Computed values

Ge6SnSe8 [R-3, #148], sheared by +3.6% between the [1-100] and [0001] axes by HSE06 → calculated min. direct gap 0.946 eV
Ga2AuPSe2 [I-4m2, #119] by HSEsol → calculated min. direct gap 0.502 eV, median optical transition energy E_med 4.638 eV
CaC2 [I4/mmm] by GW (G₀W₀@PBE) → calculated min. direct gap 4.162 eV
Ag2Te3 [Fdd2, #43] by MGGAC → calculated min. direct gap 0.850 eV